DFT results

With r2SCAN on r2SCAN+rVV10 geometries, we obtain for an O atom (bonded to Ru, and to Ti of the surface; one of 2 alike) of intact adsorbed RuO4 on TiN(111), with a full layer of NH in the places of the next N (coverage 1.08 per nm²) (remark: an idealized termination; a bond of the surface opens) a Bader charge on O in the ground state of -0.92 e, a Bader charge on core-ionised O, counting the hole's positive charge of -0.65 e and a core-hole-induced increase in the adsorbate's Bader electron count (overestimates CT) of 0.84.

With r2SCAN meta-GGA, we obtain for the Nb-O pair (Nb_{Zr}–O_{i}) in monoclinic ZrO2 (net charge -1 e) a QTAIM charge of a single O atom 1.0 Å away from the defect centre of -1.21 e, a QTAIM charge of a single O atom 1.9 Å away from the defect centre of -1.20 e, a QTAIM charge of a single O atom 2.0 Å away from the defect centre of -1.23 e, a QTAIM charge of a single O atom 2.1 Å away from the defect centre of -1.32 e, a QTAIM charge of a single O atom 2.4 Å away from the defect centre of -1.33 e and a QTAIM charge of a single O atom 2.5 Å away from the defect centre of -1.23 e.

Calculations on a surface O atom (bonded to H and Sn, and to Ga of the adsorbate; donating an H bond to O; 0.1 Å above the adsorbate-free surface's top heavy atom) beside the adsorbed product of the step O-H* + GaEt3 → O-GaEt2* + C2H6 on rutile SnO2(110) hydroxylated to 4.7 terminal OH and 4.7 bridging OH per nm² (areal coverage of 0.78 per square nanometer) with r2SCAN on r2SCAN+rVV10 geometries (remark: the product may have lower forms) yield a Bader charge on O in the ground state of -1.28 e and a Bader charge on core-ionised O, counting the hole's positive charge of -0.84 e.

With r2SCAN meta-GGA, we obtain for the C-Zn pair (CO–ZnIn) in bixbyite In2O3 [Ia-3] (charge +3, on the In site with 6 O at 2.13 to 2.23 Å, atom: O with 1 C at 1.29 Å and 2 In at 2.28 to 2.35 Å, 1.3 Å from the defect) a ground-state Bader charge of O of -1.30 e and an O Bader charge variation ΔQ with respect to the perfect lattice of -0.01 e.

Calculations on an O atom (bonded to H and O, and to Hf of the surface) of intact adsorbed H2O2 on clean m-HfO2(001) (areal coverage of 0.95 per square nanometer) with r2SCAN on r2SCAN+rVV10 geometries (remark: the surface is metastable, as it has a lower form; at best metastable, as a reacted form is lower; a bond of the surface opens) yield a Bader charge on O in the ground state of -0.79 e.

Calculations on a surface O atom (bonded to Si, and to Cr of the adsorbate; 0.1 Å above the adsorbate-free surface's top heavy atom) beside the adsorbed product of the step O-CrO2Cl* + H2O → O-CrO2(OH)* + HCl (earlier: CrO2Cl2 binds at O-H and loses Cl as HCl) on (101) surface of α-cristobalite SiO2 with a single-silanol density of 4.9 nm⁻² (areal coverage of 0.61 per square nanometer) with r2SCAN on r2SCAN+rVV10 geometries (remark: the product may have lower forms) yield a Bader charge on O in the ground state of -1.29 e and a Bader charge on core-ionised O, counting the hole's positive charge of -0.78 e.

With r2SCAN on r2SCAN+rVV10 geometries, we obtain for an O atom (in HO4Ru; bonded to Ru) of reacted RuO4 (turned into HO4Ru (with H from the slab, on Ge)) on (OH + H)/Ge(100)-(2×1) (one pair per dimer, all OH on one side of the row) (areal coverage of 0.78 per square nanometer) (remark: other products may be lower; less sure, as electrons probably drifted into a level that the hole pulls down) a Bader charge on core-ionised O, counting the hole's positive charge of -0.41 e and a core-hole-induced increase in the adsorbate's Bader electron count (overestimates CT) of 0.39.

Calculations on the Si-H pair (Si_{La}–H_{i}) in hexagonal La2O3 [P-3m1] (charge 0, atom: O with 5 La at 2.40 to 2.83 Å, 3.7 Å from the defect) with r2SCAN meta-GGA yield a ground-state Bader charge of O of -1.40 e and an O Bader charge variation ΔQ with respect to the perfect lattice of 0.04 e.

Calculations on an O atom (bonded to C) of intact adsorbed tricarbonyl(1,3-cyclohexadiene)ruthenium on clean (110) surface of tungsten (areal coverage of 0.88 per square nanometer) with r2SCAN on r2SCAN+rVV10 geometries (remark: partly dissociated, with a bond stretched by over 18%) yield a Bader charge on O in the ground state of -1.15 e.

Calculations on an O atom (bonded to 3 Hf at 2.11 to 2.25 Å and 1 Ta at 2.23 Å; 3.8 Å from the defect's centre; 2.2 Å into the monoclinic HfO2(001) from the electrode's outer plane) at an O vacancy (2.1 Å into the monoclinic HfO2(001) from the electrode's outer plane) in a stack of monoclinic HfO2(001) between TaC(001) electrodes with r2SCAN meta-GGA (remark: one small model of the interface; the stack has a lower, rebuilt form; atoms move off their sites) yield a Bader charge on O in the ground state of -1.38 e and an on-site electron population difference, core-hole state minus ground state, in bands within ~1 eV of EF of 0.00.

Calculations on an O atom (bonded to 1 Mg at 1.92 Å, 1 Hf at 1.95 Å and 1 Ti at 1.96 Å; bonded to the added Mg; 2.0 Å into the monoclinic HfO2(010) from the electrode's outer plane) at Mg on Hf's site (3.2 Å into the monoclinic HfO2(010) from the electrode's outer plane) in a stack of m-phase HfO2(010) film between TiN(001) contacts with r2SCAN meta-GGA (remark: one small model of the interface; the stack has a lower, rebuilt form) yield a Bader charge on O in the ground state of -1.35 e and an on-site electron population difference, core-hole state minus ground state, in bands within ~1 eV of EF of -0.01.

Calculations on an O atom (in O3Ru; bonded to Ru, and to Si of the surface; O-Ru 2.01 Å, O-surface Si 1.62 Å) of reacted RuO4 (split into O3Ru (on Co and Si) and O (on Co and Si)) on clean CoSi2(111) with the surface stacking sequence Si/Co/Si (areal coverage of 0.91 per square nanometer) with r2SCAN on r2SCAN+rVV10 geometries (remark: other products may be lower) yield a Bader charge on O in the ground state of -1.25 e, a Bader charge on core-ionised O, counting the hole's positive charge of -0.83 e and a core-hole-induced increase in the adsorbate's Bader electron count (overestimates CT) of 0.69.